DFT results

LDA predicts that CaSnTe2 [C2/m] has an average volume per atom of 30.6 Å³ per atom.